Calculated properties

Formula & Space group & Case & Theory & Result \\
\hline
BaAu & Pm-3m & - & PBEsol & density of states within about 0.2 eV of the Fermi energy 0.799 states/eV per atom; mean magnitude of the group velocity on the Fermi surface 6.243 10⁵ m/s; G$_{Hill}$ 16.38 GPa; Young's modulus E in the Hill approximation 43.21 GPa; energy relative to the Pnma phase 37.40 meV atom⁻¹; ν$_H$ 0.319 \\
V$_4$TiC$_5$ & #166 & +2% equibiaxial strain in (0001) & PBEsol & density of states within about 0.2 eV of the Fermi energy 0.417 states/eV per atom; ΔE vs. the undeformed cell 14.22 meV atom⁻¹; ⟨σ$_∥$⟩ (tension positive) 12.26 GPa \\
Pd$_4$InSn$_2$Sb & #25 & in the Ni$_4$InSn$_2$Sb lattice & N12 & density of states within about 0.2 eV of the Fermi energy 0.345 states/eV per atom \\
Sr$_2$Cu$_2$CdGe$_3$ & #38 & - & HSE06 & density of states within about 0.2 eV of the Fermi energy 0.363 states/eV per atom \\
MoNi$_3$ & #59 & under biaxial strain of +2.4% in the (001) plane, other dimensions fixed & HSE06 & density of states within about 0.2 eV of the Fermi energy 0.474 states/eV per atom; ΔE vs. the undeformed cell 22.24 meV atom⁻¹; ⟨σ$_∥$⟩ (tension positive) 12.33 GPa \\
Pb$_3$Ge$_2$Sn & #119 & -1.5% equibiaxial strain in (001) & HSE06 & density of states within about 0.2 eV of the Fermi energy 0.193 states/eV per atom \\
WPd$_2$NiGe$_2$ & #115 & - & MGGAC & density of states within about 0.2 eV of the Fermi energy 0.955 states/eV per atom \\
NbPdNi$_2$Si$_4$ & #6 & - & PBEsol & density of states within about 0.2 eV of the Fermi energy 0.360 states/eV per atom \\
C11b NbSi2 & I4/mmm & - & HSE06 & density of states within about 0.2 eV of the Fermi energy 0.237 states/eV per atom; mean magnitude of the group velocity on the Fermi surface 8.796 10⁵ m/s \\
La4InGaN2 & P-6m2 & on the lattice of Sc4InGaN2 & HSE06 & density of states within about 0.2 eV of the Fermi energy 0.622 states/eV per atom \\
Ag$_2$Al & #59 & -0.5% equibiaxial strain in (001) & LDA & density of states within about 0.2 eV of the Fermi energy 0.306 states/eV per atom; ΔE vs. the undeformed cell 0.367 meV atom⁻¹; ⟨σ$_∥$⟩ (tension positive) -0.937 GPa \\
SnCd$_4$SeTe$_4$ & #139 & in the SnGe$_4$SeTe$_4$ lattice & PBEsol & density of states within about 0.2 eV of the Fermi energy 0.261 states/eV per atom \\